According to DFT-PBEsol, Pt3Al (space group I4/mcm) has a density of 17.47 g/cm³, a mean distance to the nearest neighbour of 2.618 Å, a lattice constant a of 5.456 Å, a lattice constant c of 7.819 Å and a shortest distance from Pt to another atom of 2.581 Å. In the lab, Pt3Al (phase not stated) shows a density of 17.453 g/cm³ (X-ray). At the DFT (LDA) level, rhombohedral Al2CS (space group R3m, #160) (under uniaxial strain of -1% in the [11-20] direction) shows a volume of 14.9 Å³ per atom. According to DFT-PBE, CrVPt2Cd2 (space group R3m) (remark: not the ground state) has a volume of 20.2 Å³ per atom. At the LAK level, monoclinic Y2Sc2GaN5 (yttrium scandium gallium nitride) (space group Cm, #8) shows a mean electron mass of 0.37 electron masses. According to DFT-PBEsol, tetragonal GaH2F (space group P4/mmm, #123) has a density of states within about 0.2 eV of the Fermi level of 0.061 states/eV per atom. According to DFT-PBE, trigonal Hf2ZrO6 (hafnium zirconium oxide) (space group P-3m1, #164) has a hole mass (harmonic mean over directions) of 0.723 m_e. According to DFT-PBEsol, rhombohedral ScAlO3 (scandium aluminum oxide) (space group R3c, #161) ((0001) biaxial strain, ε = -1.6%) has a strain normal to the (0001) plane of 1.302 %. According to PET-MAD-S 1.6 (machine-learned potential), clausthalite (PbSe) (initial structure: rock salt) (remark: doubtful: it includes the strain energy of another functional's geometry) has an energy of formation of -0.69 eV per atom. Experiment gives it a formation enthalpy of -24.6 kcal/mol, or -0.533 eV/atom (clausthalite). At the PBEsol+D3 level, rhombohedral Al5P2As3 (space group R3m, #160) shows a hole mass (harmonic mean over directions) of 0.301 m_e. According to r²SCAN+rVV10, rhombohedral GaInNAs (space group R3m, #160) (P = 3 GPa) has a density of states within about 0.2 eV of the Fermi level of 0.202 states/eV per atom. According to PET-OMat-S (machine-learned potential), trigonal SnSi5 (tin silicide) (space group P3m1, #156) has a volume of 22.7 Å³ per atom. According to DFT-PBEsol, Mn2ReCSn (space group P4/mmm) (-0.5% biaxial strain in the (001) plane) has a strain normal to the (001) plane of 0.199 %. At the CHGNet 0.3.0 (machine-learned potential) level, monoclinic Ni4SiGe3 (space group Pm, #6) shows a volume of 13.3 Å³ per atom. At the DFT (LDA) level, alpha-cristobalite SiO2 shows an energy relative to the C2/c structure of -7.31 meV/atom. At the DFT-PBEsol level, monoclinic PbSiGe2 (space group P2, #3) (keeping the SnSiGe2 lattice) shows a density of states within about 0.2 eV of the Fermi level of 0.393 states/eV per atom and a mean Fermi velocity of 10.29 10⁵ m/s. At the DFT-r2SCAN level, monoclinic TiSiO4 (space group C2/m, #12) (under uniaxial strain of -1.5% in the [010] direction) shows a volume of 9.9 Å³ per atom.